DFT results

Cu2GaMnS4 in I-42m, tetragonal
functional: r²SCAN
mean on site force constant (Cu): 80 N/m
mean on site force constant (Mn): 127 N/m
mean on site force constant (Ga): 164 N/m
mean on site force constant (S): 149 N/m

C2CaO6Pd in R-3, rhombohedral
functional: r²SCAN
mean on site force constant (Ca): 130 N/m
mean on site force constant (Pd): 187 N/m
mean on site force constant (C): 868 N/m
mean on site force constant (O): 390 N/m

FeIn2Se3Te in P1, triclinic
functional: r2SCAN+rVV10
mean on site force constant (Fe): 107 N/m
mean on site force constant (In): 130 N/m
mean on site force constant (Te): 110 N/m
mean on site force constant (Se): 111 N/m

beryllium sulphide in P4_2/mnm, tetragonal
functional: r²SCAN
mean on site force constant (Be): 142 N/m
mean on site force constant (S): 189 N/m

Ba10(PO4)6S in P-3
functional: r²SCAN
mean on site force constant (Ba): 101 N/m
mean on site force constant (P): 984 N/m
mean on site force constant (O): 299 N/m
mean on site force constant (S): 76 N/m

ZnGeF4 in C2/c
functional: r2SCAN+rVV10
mean on site force constant (Zn): 179 N/m
mean on site force constant (Ge): 161 N/m
mean on site force constant (F): 94 N/m

beta-lithium orthotantalate in C2/c, monoclinic
functional: r²SCAN
mean on site force constant (Li): 55 N/m
mean on site force constant (Ta): 604 N/m
mean on site force constant (O): 223 N/m

Se4V5 in C2/m, monoclinic
functional: r²SCAN
mean on site force constant (V): 146 N/m
mean on site force constant (Se): 131 N/m

CaIrO4 in P2_1, monoclinic
functional: r²SCAN
mean on site force constant (Ca): 118 N/m
mean on site force constant (Ir): 661 N/m
mean on site force constant (O): 212 N/m

As2O9V3 in P4bm, tetragonal
functional: r2SCAN+U+rVV10
mean on site force constant (V): 522 N/m
mean on site force constant (As): 349 N/m
mean on site force constant (O): 255 N/m

CeRbSe2 in R-3m, rhombohedral
functional: r2SCAN+rVV10
mean on site force constant (Rb): 34 N/m
mean on site force constant (Ce): 115 N/m
mean on site force constant (Se): 73 N/m

cobalt antimonate in P4_2/mnm, tetragonal
functional: r2SCAN+U
mean on site force constant (Co): 200 N/m
mean on site force constant (Sb): 555 N/m
mean on site force constant (O): 247 N/m